First-principles data

compound; case; functional; remark; log10 of the pseudo-first-order rate constant (s⁻¹) for reaction of a free site with the gas at 1 Torr and 100 °C; log10 of the pseudo-first-order rate constant (s⁻¹) for reaction of a free site with the gas at 1 Torr and 200 °C; log10 of the pseudo-first-order rate constant (s⁻¹) for reaction of a free site with the gas at 1 Torr and 300 °C; log10 of the pseudo-first-order rate constant (s⁻¹) for reaction of a free site with the gas at 1 Torr and 400 °C
OH-terminated α-cristobalite SiO₂(101) with 4.9 OH nm⁻² as single silanols; "reaction O-AlMeCl* + H → O-AlMe* + HCl (ligand's removal by a hydrogen atom; following O-H* + AlMe2Cl → O-AlMeCl* + CH4; the grafted Al is bonded to one O and one OH of the surface), simulation box cross-sectional area: 1.63 nm2"; transition-state theory on rev-vdW-DF2//r2SCAN+rVV10; not checked against measurements; -5.4; -3.1; -1.6; -0.5